Computed values

## Hf3Sn2Se5Te5 (space group P1, no. 1), neutral vacant hafnium site (VHf) (site 3 of 3), 30-atom host supercell
rev-vdW-DF2 results
remark: doubtful: the cell, or its vacuum, may be too small for this result
density of states within about 0.4 eV of the Fermi level: 0.344 states/eV per atom

## BaRh2Zn2 (space group I4/mmm), (100) surface, 11.2 Å film
r²SCAN results
work function: 3.6 eV

## TiMoPt2Al4 (space group Pmm2, no. 25)
r²SCAN results
volume: 15 Å³ per atom

## (111)-oriented L12 TiIr3 surface, 6.6 Å thick layer
GGA-PBEsol results
surface energy: 2.9 J/m²

## In5Ga2P6As (space group R3m, no. 160), neutral arsenic-on-gallium antisite defect (AsGa) (next to 1 As and 3 P), 42-atom supercell, elemental reference states
HSE results
remark: doubtful: it includes the strain energy of another functional's geometry
formation energy: 2.3 eV

## Y2Ni4Ge3Si (space group P-4m2, no. 115)
DFT-LDA results
density of states within about 0.4 eV of the Fermi level: 0.553 states/eV per atom

## (001)-oriented NbV2Ga2 surface (space group C2/m, no. 12), 14.5 Å thick layer
r²SCAN results
remark: doubtful: the cells may be in different spin or electronic states, so their differences needn't come from the stated change
mean distance to the nearest neighbour: 2.587 Å
distance between the film's outermost nuclei: 12.94 Å
shortest distance between two atoms: 2.505 Å

## ZrS2Br2 (space group P-1, no. 2), two-dimensional structure, number of layers: 2
HISS results
electron affinity: 4.3 eV

## AgAlSnSe4 (space group Imma, no. 74), neutral aluminum-on-silver antisite defect (AlAg), 28-atom supercell, elemental reference states
GGA-PBEsol results
formation energy: -0.9 eV

## In5AlN4As2 (space group P3m1, no. 156), neutral vacant arsenic site (VAs) (next to 4 In), 36-atom host supercell
HSE results
density of states within about 0.4 eV of the Fermi level: 0.114 states/eV per atom

## NaCrF6 (space group Fm-3m, no. 225)
DFT-LDA results
spin polarisation near the Fermi level: 97.76 %
largest spin moment on one atom: 0.795 μB

## Mg2Ni3Si (space group R-3m), neutral Mg vacancy, 24-atom cell
rev-vdW-DF2 results
density of states within about 0.4 eV of the Fermi level: 0.521 states/eV per atom

## EuPtGe (space group P213), (001) surface, 9.7 Å film
HISS results
remark: doubtful: it includes the strain energy of another functional's geometry
surface energy: 1.2 J/m²

## BaHfV2O8 (space group P-3m1, no. 164), substitutional niobium on the vanadium site (Nb_V), 1/6 substitution
r²SCAN results
lattice constant a: 5.664 Å
lattice constant c: 7.280 Å
mean distance from the doped site to its 4 nearest neighbours: 1.845 Å
change in volume per atom: 1.601 %

## (100)-oriented ScTiTaO6 surface (space group P4_2nm, no. 102), 4.7 Å thick layer
r²SCAN results
calculated smallest direct gap: 3.852 eV

## orthorhombic perovskite LaInO3, substitutional rhodium on the indium site (RhIn), 1/8 substitution
r²SCAN results
calculated widest gap near the Fermi level: 2.445 eV
calculated gap between filled and empty levels: 2.445 eV

## Rb2NaScBr6 (space group I4/m, no. 87), substitutional tellurium on the bromine site (TeBr) (2-fold site), 1/30 substitution
GGA-PBEsol results
net spin moment of the cell: 1 μB
largest spin moment on one atom: 0.487 μB

## NaLaNiWO6 (space group P2_1/m, no. 11), neutral vacant oxygen site (VO) (site 4 of 4), 40-atom host supercell
GGA-PBEsol results
largest shift of a host atom: 0.968 Å

## Mg4Y5Zn (space group P4/mmm, no. 123)
r²SCAN results
density of states within about 0.4 eV of the Fermi level: 0.939 states/eV per atom

## RhPd3Au5 (space group Imm2, no. 44)
GGA-PBEsol results
volume: 16 Å³ per atom

## TaSnPt2Se8 (space group Pm, no. 6), neutral native tantalum interstitial (Ta_i), 24-atom supercell, elemental reference states
rVV10 results
formation energy: 0.4 eV

## VIr7 (space group Fm-3m, no. 225), neutral nitrogen interstitial (N_i), iridium-rich, 32 atoms/cell
r2SCAN+D3(BJ) results
formation energy: 2.2 eV

## Li7TaO6 (space group R3, no. 146), substitutional selenium on the oxygen site (SeO) (6-fold site), 1/24 substitution
r²SCAN results
calculated widest gap near the Fermi level: 3.852 eV
calculated gap between filled and empty levels: 3.852 eV

## TiCuSb (space group I4/mmm, no. 139), neutral native copper interstitial (Cu_i), 30-atom supercell, elemental reference states
SevenNet-l3i5 (machine-learned potential) results
formation energy: 1.0 eV

## SbSe2 (space group C2/m)
HSE06+D3 results
calculated band gap: 1.3 eV

## WMo2Al (space group Fm-3m), neutral Al vacancy, 32-atom cell
DFT-LDA results
density of states within about 0.4 eV of the Fermi level: 0.856 states/eV per atom

## K2PdF6 (space group P-3m1), neutral K vacancy, 27-atom cell
MGGAC results
net spin moment of the cell: 1.002 μB
largest spin moment on one atom: 0.141 μB

## GeSiCSn (space group I212121), N substituting for C, 1 in 8
r2SCAN+rVV10 results
substitution energy: -0.7 eV

## Ga5N4As (space group R3m, no. 160), substitutional phosphorus on the nitrogen site (PN) (site 2 of 4), 1/16 substitution
r²SCAN results
lattice constant a: 3.359 Å
lattice constant c: 42.03 Å
mean distance from the doped site to its 4 nearest neighbours: 2.235 Å
change in volume per atom: 3.203 %

## Cd3Zn3TeS3Se2 (space group Cm, no. 8), neutral native selenium interstitial (Se_i), 36-atom supercell, elemental reference states
MACE-MPA-0+D3(BJ) (machine-learned potential) results
formation energy: 1.5 eV

## LaAgSe2O8 (space group P-3m1, no. 164)
WC results
formation energy: -1.2 eV per atom

## (100)-oriented HfZrN2O surface (space group I4mm, no. 107), 4.0 Å thick layer
HSE results
calculated band gap: 3.9 eV